Simulation summary

With r2SCAN+D3(BJ)-ATM, we obtain for CuHfNS in R-3m a calculated bandgap energy of 1.1 eV.
Calculations on a thin film exposing the (111) face of CeO2 (≈9 Å thick, O → S substitution at the outermost O sites) with DFT (r2SCAN) yield an ionization potential of 7.9 eV.
With MVS, we obtain for the (100) surface of PtCu3 in I4/mmm (7.4 Å film) (remark: doubtful) a WF of 4.7 eV.
With hybrid DFT (HSE06), we obtain for W4Mn in I4/m a density of states within about 0.2 eV of the Fermi energy of 0.507 states/eV per atom, a DOS spin polarization near E_F of 6.85 % and a largest local spin magnetic moment μ_spin of 3.623 μB.
Calculations on CuAg5As2S8 in C2 with PET-MAD-S 1.6 (machine-learned potential) yield a ΔH_f of -0.2 eV per atom.
Calculations on a (100) slab of SrAgZnSi2 in I-4m2 (4.3 Å thick film) with HSE03 yield a calculated bandgap energy of 0.0 eV.
With DFT-PBEsol, we obtain for the Ga_Cd defect in double perovskite Ba2CdWO6 (sublattice concentration 1/4) (remark: doubtful) a substitution energy of 0.4 eV.
With SevenNet-l3i5 (machine-learned potential), we obtain for a (001) slab of Ti5Ru6Sb in Immm (19.6 Å thick film) a surface formation energy of 2.3 J/m^2.
With EAM (force field), we obtain for a (100) slab of CoAgAl2 in I-4m2 (9.1 Å thick film) a surface formation energy of 1.2 J/m^2.
Calculations on the Ru_Ti defect (7-fold site) in Ti5Se4 in I4/m (sublattice concentration 1/15) with DFT-PBEsol yield a substitution energy of 1.5 eV.
With DFT-PBEsol, we obtain for a (101) slab of Cs2SeF4Cl2 in I4/m (5.8 Å thick film) a ⟨d_NN⟩ of 2.265 Å, a slab thickness d between the centres of the outermost atoms of 2.995 Å and a smallest interatomic separation of 1.916 Å.
With MS0, we obtain for a (110) slab of Ra2CaWO6 in Fm-3m (12.0 Å thick film) a conduction band minimum below the vacuum level of 2.2 eV.
Calculations on CaMoO4 in I41/amd with DFT (r2SCAN) yield a unit-cell edge length a of 7.359 Å and a c of 6.598 Å.
With hybrid DFT (HSE06), we obtain for the Cd_Zn defect in Zn2TiO4 in Fd-3m (sublattice concentration 1/8) a calculated largest energy gap near the Fermi level of 4.787 eV and a calculated energy of the lowest unoccupied state relative to the highest occupied state of 4.787 eV. In experiments on undoped Zn2TiO4 (cubic inverse spinel, Fd-3m), the optical gap is 3.56 eV (direct Tauc plot, phase assigned within multiphase powder, diffuse reflectance Tauc plot).
Calculations on the Bi_Sb defect (site 2 of 2) in B5P2AsSb2 in R3m (sublattice concentration 1/6) with hybrid DFT (HSE06) yield a calculated largest energy gap near the Fermi level of 0.919 eV and a calculated energy of the lowest unoccupied state relative to the highest occupied state of 0.919 eV.
With rev-vdW-DF2, we obtain for the As_Bi defect in Ba2Bi in I4/mmm (sublattice concentration 1/10) a density of states within about 0.4 eV of the Fermi energy of 0.643 states/eV per atom.
With DFT-PBEsol, we obtain for Pd3Ni2 in C2/c a v_L (polycrystal) of 5.207 km s⁻¹, a v_t (polycrystal) of 2.506 km s⁻¹ and a θ_D from elastic constants of 356.2 K.
Calculations on a (11-20) slab of BaAuO2 in P63/mmc (10.5 Å thick film) with WC yield a WF of 4.3 eV.
Calculations on the neutral V_Ge defect in GaGe2Sb in I-42d (32-atom cell, μ_i = μ_i(pure element)) with DFT (r2SCAN) yield a defect formation energy of 1.2 eV.
With DFT (r2SCAN), we obtain for ordered Tl2In1.5Ga0.5C3 in Pm (remark: doubtful: the cell and its end members may not have kept one structure) a ΔH_mix relative to In3Ga5C6 (Pm) and Tl5In3C6 (Pm) of 23.37 meV per atom.
Calculations on a neutral In vacancy (site 2 of 3) in In6AlSb7 in I-4m2 (28-atom cell, from the pure elements) with optB88-vdW (remark: doubtful: it includes the strain energy of another functional's geometry) yield a defect formation energy of 1.8 eV.
With r2SCAN+SOC, we obtain for Ta4Rh3 in P6/mmm a density of states within about 0.4 eV of the Fermi energy of 0.715 states/eV per atom.
Calculations on ordered Si0.5Ge0.5C2N4 in P-43m with DD-RSH-CAM (remark: doubtful: the step to a band edge, which was taken from another method's bands, may not hold here) yield a calculated bandgap energy of 7.7 eV.
Calculations on a (110) slab of Heusler TiCo2Sn in Fm-3m (6.4 Å thick film) with DFT-PBEsol yield a ⟨d_NN⟩ of 2.491 Å, a slab thickness d between the centres of the outermost atoms of 4.700 Å and a smallest interatomic separation of 2.418 Å.